DFT results

With ωB97M-V/SMD//B3LYP-D4 with no outer waters, we obtain for the aqueous conversion of [RuO(HO2)2(O2)(H2O)] (trigonal bipyramidal, triplet, ligand bound by 3 O, protonated at O ×2) to [RuO(HO2)2(O2)] (trigonal bipyramidal, singlet, ligand bound by 4 O, protonated at O ×2) (balanced by liquid water; ligand, in any protonation state: peroxide) (remark: not checked against measurements; a ligand is largely a radical, so the oxidation state is only formal) a standard Gibbs free energy change at 25 °C of 4.6 kJ mol⁻¹.
With transition-state theory on PBEsol with r2SCAN+rVV10's prefactor, we obtain for a single Mo adatom on Cu(100) with Mg in a quarter of its top layer (remark: not checked against measurements; the adatom is metastable, as it's lower once it enters or rearranges the surface; the added element's arrangement is assumed) a site-to-site jump frequency per path along the easiest direction at 25 °C of 9.8 s⁻¹, a site-to-site jump frequency per path along the easiest direction at 100 °C of 2000 s⁻¹, a site-to-site jump frequency per path along the easiest direction at 250 °C of 840000 s⁻¹ and a site-to-site jump frequency per path along the easiest direction at 400 °C of 2.4e+07 s⁻¹.